pre-reactive complex for the protonolysis reaction PtClF(CO)2 + HF → PtF2(CO)2 + HCl in the gas phase, in the singlet electronic state
functional: ωB97X-D3(BJ)
r_H–Cl (bond formed during the reaction): 4.34 Å
H-Cl Mayer bond order (bond formed by the reaction): 0.00